| Crystal | Space group | experimental value | Theory | Result |
|---|---|---|---|---|
| orthorhombic Sn3GeO8 | Immm | - | r2SCAN, quasi-harmonic to first order | r²SCAN orientation-averaged coefficient of linear thermal expansion at room temperature 4.5 ppm/K; r²SCAN mean coefficient of linear thermal expansion (CLTE) between 300 and 1000 K 5.9 ppm/K; average Grüneisen parameter at room temperature (r2SCAN) 1.03; r2SCAN thermal pressure coefficient at room temperature 2.71 MPa/K |
| Hf2Rh5PtB | I4mm | - | r2SCAN, quasi-harmonic to first order | r²SCAN orientation-averaged coefficient of linear thermal expansion at room temperature 7.6 ppm/K; r²SCAN mean coefficient of linear thermal expansion (CLTE) between 300 and 1000 K 8.2 ppm/K; average Grüneisen parameter at room temperature (r2SCAN) 2.08; r2SCAN thermal pressure coefficient at room temperature 5.50 MPa/K |
| Mg4P6N12S | I-43m | - | r2SCAN, quasi-harmonic to first order | r²SCAN orientation-averaged coefficient of linear thermal expansion at room temperature 2.7 ppm/K; r²SCAN mean coefficient of linear thermal expansion (CLTE) between 300 and 1000 K 4.3 ppm/K; average Grüneisen parameter at room temperature (r2SCAN) 0.63; r2SCAN thermal pressure coefficient at room temperature 1.22 MPa/K |
| cubic MnIr2Se4 | Fd-3m | - | r2SCAN, quasi-harmonic to first order | r²SCAN orientation-averaged coefficient of linear thermal expansion at room temperature 6.2 ppm/K; r²SCAN mean coefficient of linear thermal expansion (CLTE) between 300 and 1000 K 6.6 ppm/K; average Grüneisen parameter at room temperature (r2SCAN) 0.95; r2SCAN thermal pressure coefficient at room temperature 1.74 MPa/K |
| Si | - | linear thermal expansion coefficient = 2.5 10⁻⁶/K (diamond cubic, 298 K), Grüneisen parameter = 0.44 (diamond), linear thermal expansion coefficient = 2.6 10⁻⁶/K (diamond structure, 298 K) | r2SCAN, quasi-harmonic to first order | r²SCAN orientation-averaged coefficient of linear thermal expansion at room temperature 2.9 ppm/K; r²SCAN mean coefficient of linear thermal expansion (CLTE) between 300 and 1000 K 3.9 ppm/K; average Grüneisen parameter at room temperature (r2SCAN) 0.50; r2SCAN thermal pressure coefficient at room temperature 0.82 MPa/K; linear thermal expansion coefficient along the a axis at room temperature (r2SCAN) 2.9 ppm/K; α_b (300 K, r2SCAN) 2.9 ppm/K |
| orthorhombic BaLaGaO4 | P212121 | - | r2SCAN, quasi-harmonic to first order | r²SCAN orientation-averaged coefficient of linear thermal expansion at room temperature 10.7 ppm/K; r²SCAN mean coefficient of linear thermal expansion (CLTE) between 300 and 1000 K 11.7 ppm/K; average Grüneisen parameter at room temperature (r2SCAN) 1.48; r2SCAN thermal pressure coefficient at room temperature 3.32 MPa/K |
| orthorhombic Mg4CdS5 | Cmc21 | - | r2SCAN, quasi-harmonic to first order | r²SCAN orientation-averaged coefficient of linear thermal expansion at room temperature 5.3 ppm/K; r²SCAN mean coefficient of linear thermal expansion (CLTE) between 300 and 1000 K 6.3 ppm/K; average Grüneisen parameter at room temperature (r2SCAN) 0.59; r2SCAN thermal pressure coefficient at room temperature 0.93 MPa/K |
| hexagonal Li6BeO4 | P63mc | - | r2SCAN, quasi-harmonic to first order | r²SCAN orientation-averaged coefficient of linear thermal expansion at room temperature 17.3 ppm/K; average Grüneisen parameter at room temperature (r2SCAN) 1.27; r2SCAN thermal pressure coefficient at room temperature 4.68 MPa/K |